Calculated properties

amorphous In-Zn oxide (In:Zn = 5:1), O atom (bonded to 3 In and 1 Zn; 3.86 Å from the defect) at an O vacancy holding one H (charge -1; as H on metal; the missing O was bonded to 4 In; nearest metals In at 1.7 Å, In at 2.4 Å, In at 2.4 Å, In at 2.8 Å and Zn at 3.4 Å) / LAK on r²SCAN geometries (remark: such values missed their lab check; a learned potential made the glass; metals trap two of the electrons, and in HSE06 such forms are almost never as stable as charge +1) / ¹⁷O QCC (C_Q): -1.06 MHz
amorphous ternary oxide containing indium and gallium in a mole ratio of 2 to 1, O atom (bonded to 3 In at 2.09 to 2.16 Å), defect-free, quenched sample 3 / HSE06 on r²SCAN geometries (remark: such values missed their lab check; a learned potential made the glass) / ¹⁷O QCC (C_Q): 4.96 MHz
amorphous In-Ga-Zn-O (In:Ga:Zn = 3:2:1), O atom (bonded to 2 In and 1 Ga; 3.04 Å from the defect) at interstitial H (charge -1; as a hydroxyl; nearest metals Ga at 2.6 Å, Ga at 2.6 Å, In at 2.6 Å, Ga at 2.6 Å and In at 2.7 Å) / HSE06 on r²SCAN geometries (remark: such values missed their lab check; a learned potential made the glass; it may ionize in a larger cell; metals trap two of the electrons, and in HSE06 such forms are almost never as stable as charge +1) / ¹⁷O QCC (C_Q): 5.21 MHz
amorphous ternary oxide containing gallium and zinc in a mole ratio of 1 to 5, O atom (bonded to 1 Ga and 3 Zn at 1.84 to 2.37 Å), defect-free, quenched sample 3 / HSE06 on r²SCAN geometries (remark: such values missed their lab check; a learned potential made the glass) / ¹⁷O QCC (C_Q): 3.42 MHz
amorphous In-Zn oxide (In:Zn = 2:1), O atom (bonded to 3 In and 1 Zn; 3.84 Å from the defect) at interstitial H (charge -1; as a hydroxyl; nearest metals Zn at 2.5 Å, Zn at 2.6 Å, Zn at 2.6 Å, In at 2.7 Å and In at 2.8 Å) / DFT-r2SCAN (remark: such values missed their lab check; a learned potential made the glass; it may ionize in a larger cell; metals trap two of the electrons, and in HSE06 such forms are almost never as stable as charge +1) / ¹⁷O QCC (C_Q): -1.96 MHz / quadrupolar asymmetry parameter η_Q: 0.55
amorphous In-Ga-Zn-O (In:Ga:Zn = 1:4:1), O atom (bonded to 2 Ga and 1 Zn; to 2 Ga and 2 Zn without the defect; 3.77 Å from the defect) at interstitial H (charge -1; as H on metal; nearest metals Zn at 1.8 Å, In at 1.9 Å, Ga at 2.9 Å, Zn at 2.9 Å and In at 3.1 Å) / LAK on r²SCAN geometries (remark: such values missed their lab check; a learned potential made the glass; usually not the lowest form at this charge) / ¹⁷O QCC (C_Q): 4.81 MHz
amorphous form of In2O3, O atom (bonded to 4 In at 2.14 to 2.21 Å), defect-free, quenched sample 5 / HSE06 on r²SCAN geometries (remark: such values missed their lab check; a learned potential made the glass) / ¹⁷O QCC (C_Q): 1.55 MHz
amorphous In-Ga-Zn-O (In:Ga:Zn = 2:1:3), O atom (bonded to 1 In, 1 Ga and 2 Zn; 3.62 Å from the defect) at an O vacancy holding one H (charge -1; as H on metal; the missing O was bonded to 1 In and 3 Zn; nearest metals In at 1.6 Å, Zn at 2.0 Å, Zn at 2.0 Å, Zn at 2.2 Å and Zn at 3.1 Å) / LAK on r²SCAN geometries (remark: such values missed their lab check; a learned potential made the glass; it may ionize in a larger cell; metals trap two of the electrons, and in HSE06 such forms are almost never as stable as charge +1) / ¹⁷O QCC (C_Q): 3.99 MHz
amorphous In-Ga-Zn oxide (In:Ga:Zn = 1:3:6), O atom (bonded to 3 Ga; 2.65 Å from the defect) at an O vacancy holding one H (charge -1; as H on metal; the missing O was bonded to 1 In, 1 Ga and 2 Zn; nearest metals Zn at 1.9 Å, Zn at 2.0 Å, Ga at 2.0 Å, In at 2.2 Å and Zn at 2.8 Å) / DFT-r2SCAN (remark: such values missed their lab check; a learned potential made the glass; it may ionize in a larger cell; metals trap two of the electrons, and in HSE06 such forms are almost never as stable as charge +1) / ¹⁷O QCC (C_Q): 4.77 MHz / quadrupolar asymmetry parameter η_Q: 0.70
amorphous In-Ga oxide (In:Ga = 1:2), O atom (bonded to 2 In and 2 Ga; 3.82 Å from the defect) at an O vacancy holding one H (charge -1; as H on metal; the missing O was bonded to 3 In and 1 Ga; nearest metals Ga at 1.8 Å, In at 2.2 Å, In at 2.4 Å, In at 2.7 Å and Ga at 2.8 Å) / LAK on r²SCAN geometries (remark: such values missed their lab check; a learned potential made the glass; metals trap two of the electrons, and in HSE06 such forms are almost never as stable as charge +1; includes a lasting rearrangement of the glass) / ¹⁷O QCC (C_Q): -3.03 MHz
amorphous In-Ga-Zn-O (In:Ga:Zn = 2:1:1), O atom (bonded to 2 In and 1 Ga; 2.51 Å from the defect) at an O vacancy holding two H (charge 0; as two H on metals; the missing O was bonded to 1 In, 2 Ga and 1 Zn; nearest metals Ga at 1.7 Å, Zn at 1.8 Å, In at 2.2 Å, Ga at 3.1 Å and In at 3.7 Å) / HSE06 on r²SCAN geometries (remark: such values missed their lab check; a learned potential made the glass; the sign means little, as η is near 1) / ¹⁷O QCC (C_Q): 4.71 MHz
amorphous ternary oxide containing gallium and zinc in a mole ratio of 1 to 1, O atom (bonded to 1 Ga and 3 Zn at 1.88 to 2.22 Å), defect-free, quenched sample 5 / DFT-r2SCAN (remark: such values missed their lab check; a learned potential made the glass; the sign means little, as η is near 1) / ¹⁷O QCC (C_Q): -3.51 MHz / quadrupolar asymmetry parameter η_Q: 0.91
amorphous In-Ga-Zn-O (In:Ga:Zn = 5:1:6), O atom (bonded to 2 In, 1 Ga and 1 Zn; to 1 In, 1 Ga and 1 Zn without the defect; 3.62 Å from the defect) at interstitial H (charge -1; as a hydroxyl; nearest metals In at 2.6 Å, In at 2.6 Å, In at 2.6 Å, Ga at 2.7 Å and Zn at 2.9 Å) / HSE06 on r²SCAN geometries (remark: such values missed their lab check; a learned potential made the glass; it may ionize in a larger cell; metals trap two of the electrons, and in HSE06 such forms are almost never as stable as charge +1; includes a lasting rearrangement of the glass) / ¹⁷O QCC (C_Q): 1.49 MHz
amorphous In-Ga-Zn-O (In:Ga:Zn = 2:3:1), O atom (bonded to 2 In and 2 Ga; 2.66 Å from the defect) at an O vacancy (charge 0; the missing O was bonded to 1 In and 2 Ga; nearest metals In at 1.3 Å, Ga at 1.8 Å, Ga at 2.4 Å, In at 3.3 Å and Zn at 3.5 Å) / LAK on r²SCAN geometries (remark: such values missed their lab check; a learned potential made the glass; the sign means little, as η is near 1) / ¹⁷O QCC (C_Q): -2.51 MHz
amorphous ternary oxide containing indium and gallium in a mole ratio of 1 to 5, O atom (bonded to 3 Ga; 3.12 Å from the defect) at an O vacancy holding one H (charge -1; as H on metal; the missing O was bonded to 1 In and 2 Ga; nearest metals Ga at 1.3 Å, Ga at 2.0 Å, In at 2.2 Å, Ga at 3.5 Å and Ga at 3.6 Å) / LAK on r²SCAN geometries (remark: such values missed their lab check; a learned potential made the glass; metals trap two of the electrons, and in HSE06 such forms are almost never as stable as charge +1) / ¹⁷O QCC (C_Q): 4.36 MHz
amorphous In-Ga-Zn-O (In:Ga:Zn = 10:1:1), O atom (bonded to 4 In; 3.55 Å from the defect) at an O vacancy with one H 2.7 Å away (charge -1; as H on metal; the missing O was bonded to 3 In; the metals nearest to the vacant site are Ga at 1.6 Å, In at 2.1 Å, In at 2.1 Å, In at 2.2 Å and In at 3.9 Å) / LAK on r²SCAN geometries (remark: such values missed their lab check; a learned potential made the glass; it may ionize in a larger cell; metals trap two of the electrons, and in HSE06 such forms are almost never as stable as charge +1) / ¹⁷O QCC (C_Q): 2.26 MHz